- Zr2V2SiGe (I4mm): HSE calculated VBM–CBM gap 0.00 eV
- GaLuO3 (gallium lutetium oxide) (P2/m, No. 10): GAM average electron effective mass 0.42 m₀
- C4H16Cl6N2Pt (Immm, No. 71), -2.4% strain along [100], no Poisson relaxation: rVV10 calculated smallest valence-to-conduction band gap at the same k-point 1.877 eV
- C9H5N (P-1, No. 2), biaxial ε∥ = +1.5%, (010) plane: rVV10 (remark: doubtful: the cell may not be fully relaxed) hole eff. mass (directional harmonic avg.) 3.040 m₀
- MgC2 (magnesium dicarbide) (I4/mmm, No. 139): GGA-PBEsol lowest zone-center optical phonon frequency (negative if imaginary) 170.1 cm⁻¹, average ε∞ 4.615, long-wavelength index of refraction (isotropic average) 2.148, extraordinary minus ordinary refractive index 0.377
- NbV2S2Se4 (P3m1, No. 156), spin-unpolarized: rev-vdW-DF2 calculated VBM–CBM gap 0.00 eV
- Cu6GaSb (copper gallium antimonide) (Pmm2, No. 25), at 10 GPa: r²SCAN first-shell Ga bond distance (max.) 2.667 angstrom, volume change -6.460 %
- K2CdZnF6 (potassium cadmium zinc fluoride) (Fm-3m, No. 225), using the Rb2CdZnF6 cell parameters: HSE calculated smallest valence-to-conduction band gap at the same k-point 5.436 eV
- Cs2Te3 (cesium telluride) (Cmc2_1, No. 36), uniaxial [100] strain of -1%: GGA-PBEsol average electron effective mass 0.65 m₀
- NpCuSe2 (P21/c): GGA-PBEsol enthalpy of formation -0.66 eV/atom
- In7Te (Fm-3m), +1.6% uniaxial strain along [111]: r²SCAN (remark: doubtful: the k-mesh, or the interpolation on it, may be too coarse) DOS within ~0.2 eV of EF 0.353 states/eV per atom, strain energy 1.043 meV atom⁻¹, longitudinal stress in uniaxial tension (+) or compression (−) 0.792 GPa
- intermetallic Ti5Nb4Ir (P4/mmm, No. 123): GGA-PBEsol lowest zone-center optical phonon frequency (negative if imaginary) 40.89 cm⁻¹